{"compound": "Ba₃SnN", "space_group": "P6₃/mmc, No. 194", "method": "r²SCAN+rVV10", "density [g/cm³]": 5.37, "cohesive energy [eV/atom]": 3.77, "states at Fermi level [per eV per atom]": 0.65}
{"compound": "HfICl", "space_group": "Pnma", "method": "HSEsol", "calculated band gap [eV]": 1.28}